r2SCAN shifted to the HSE06 gap + spin-orbit coupling predicts that BiMgBaI (space group R-3m, rhombohedral) has a calculated absorption onset relative to the band gap of 0.31 eV, a direct-transition absorption onset at α = 10 × 10⁴ cm⁻¹ of 2.17 eV, a direct-transition absorption coefficient α(589 nm) of 8.6 per μm and an ideal PCE at 0.5 μm absorber thickness (direct transitions only) of 24.3 %.
r2SCAN predicts that Y₄As₃S (space group I4/mmm, tetragonal) has a band center ε_3p − EF of occupied S states of -4.96 eV.